Simulation summary

Calculations on the reaction HCHO* → CH2* + O* on Si-terminated CoSi2(111) precovered with 16.1 Si per nm² (1.12 nm² cell) with RPBE//rev-vdW-DF2 yield a barrier height from the adsorbed reactant to the transition state of 1.16 eV, an E_a,rev (from separately adsorbed products) of 0.75 eV, a transition-state energy relative to the gas-phase reactant of 0.27 eV and a difference in gas-referenced transition-state energy between the covered and clean surfaces (covered − clean) of 0.26 eV.